First-principles data

The etch step Br2(g) → Br (on a further Ge) + Br (on the site's neighbour Ge and the site's own Ge), with the surface's Ge-Ge (the named bond) parted (the first reaction of Br2 near the Ge-Ge back bond of (*Ge)2(*GeBr)GeBr) on Ge(100)-2×1 with the dangling bond of every dimer atom saturated by one Br (in-plane cell area of 1.28 nm²) was studied in r2SCAN+rVV10 (remark: its k-points omit Γ, so the gap may be too wide), where its vacuum-aligned HOMO level of the starting slab equals -6.04 eV and its lowest unoccupied level of the slab relative to the vacuum level before reaction equals -4.78 eV.
An O atom (bonded to 3 Ga at 1.84 to 1.87 Å) in amorphous ternary oxide containing gallium and zinc in a mole ratio of 5 to 1 (melt-quench model no. 6, without defects) was studied in LAK on r2SCAN geometries (remark: such values missed their lab check; a learned potential made the glass), where its ¹⁷O QCC (C_Q) equals 4.88 MHz.
the dissociation of adsorbed SiF$_3$N(CH$_3$)$_2$ into adsorbed SiF$_2$N(CH$_3$)$_2$ and F on the Si/Ti-terminated Ti$_5$Si$_3$(0001) surface was studied in optB88-vdW//rev-vdW-DF2 (remark: the same calculation in rev-vdW-DF2 missed its lab check; the program warned about an electronic state; the barrier may be too low, as DFT didn't follow the whole path), where its activation energy (E$_a$) relative to the adsorbed reactant state equals 0.11 eV and its transition-state energy relative to the gas-phase reactant equals -2.02 eV.
A vanadium interstitial defect in tungsten nitride WN [Pm$\bar{3}$m, no. 221] was studied in optB86b-vdW on r2SCAN geometries (remark: not checked against measurements), where its solution energy of V relative to bulk V equals -1.66 eV.